Simulation summary

Q: What does r2SCAN meta-GGA give for MnIr2Al3 [P4/mmm] ((110) in-plane biaxial strain of -3.6%) (remark: doubtful)?
A: The volume is 12.9 Å3/atom.

Task: estimate the r2SCAN meta-GGA result for Cd8SeS3Te4 [Pm] (at 2 GPa).
Answer: volume 29.4 Å3/atom

Task: estimate the MS2 result for SiSb3 [R-3m].
Answer: volume 26.8 Å3/atom

Task: estimate the r2SCAN meta-GGA result for WMo7 [Fm-3m].
Answer: volume 15.9 Å3/atom